1. Ge1 La4 Rh3 (Pmm2): r²SCAN bare Drude plasma energy 2.85 eV, unscreened plasma energy (minimum over polarisation directions) 2.26 eV, lowest plasmon energy 10.24 eV, percentage of solar radiation absorbed by an opaque slab 45 %, luminous transmittance T_lum for a 10 nm thin film 20 %, energy width ΔE of the hyperbolic window 0.00 eV
2. Ir1 Ru1 Sn1 Zn1 (F-43m): r²SCAN bare Drude plasma energy 6.07 eV, lowest plasmon energy 18.02 eV, percentage of solar radiation absorbed by an opaque slab 46 %, luminous transmittance T_lum for a 10 nm thin film 28 %, absorptive part ε2 of the interband dielectric function averaged from 800 to 2500 nm 9.1
3. Al1 Hf1 Ni1 Pt1 (F-43m): r²SCAN bare Drude plasma energy 4.83 eV, lowest plasmon energy 16.28 eV, percentage of solar radiation absorbed by an opaque slab 46 %, luminous transmittance T_lum for a 10 nm thin film 35 %, absorptive part ε2 of the interband dielectric function averaged from 800 to 2500 nm 30
4. Au2 Bi4 Ni1 (R-3m): r²SCAN+rVV10 bare Drude plasma energy 6.02 eV, lowest plasmon energy 12.97 eV, negative of the ratio of the real to the imaginary part of the permittivity at 633 nm 0.61, percentage of solar radiation absorbed by an opaque slab 26 %, luminous transmittance T_lum for a 10 nm thin film 17 %, energy width ΔE of the hyperbolic window 0.00 eV
5. Ga3 Pd5 (Cmmm): r²SCAN bare Drude plasma energy 4.73 eV, unscreened plasma energy (minimum over polarisation directions) 4.44 eV, lowest plasmon energy 14.37 eV, negative of the ratio of the real to the imaginary part of the permittivity at 633 nm 0.11, percentage of solar radiation absorbed by an opaque slab 39 %, luminous transmittance T_lum for a 10 nm thin film 21 %
6. La1 P1 S1 Y1 (R3m): r²SCAN bare Drude plasma energy 4.63 eV, lowest plasmon energy 1.67 eV, energy width of the transparent range above the plasmon 0.48 eV, percentage of solar radiation absorbed by an opaque slab 53 %, luminous transmittance T_lum for a 10 nm thin film 78 %, energy width ΔE of the hyperbolic window 0.00 eV
7. NbPd9Cu2 (P4/mmm): r²SCAN bare Drude plasma energy 3.40 eV, unscreened plasma energy (minimum over polarisation directions) 3.22 eV, lowest plasmon energy 8.37 eV, negative of the ratio of the real to the imaginary part of the permittivity at 633 nm 0.33, percentage of solar radiation absorbed by an opaque slab 34 %, luminous transmittance T_lum for a 10 nm thin film 18 %
8. Ni1 Rh1 Y1 (Imma): r²SCAN bare Drude plasma energy 3.85 eV, unscreened plasma energy (minimum over polarisation directions) 3.55 eV, lowest plasmon energy 10.04 eV, negative of the ratio of the real to the imaginary part of the permittivity at 633 nm 0.05, percentage of solar radiation absorbed by an opaque slab 37 %, luminous transmittance T_lum for a 10 nm thin film 19 %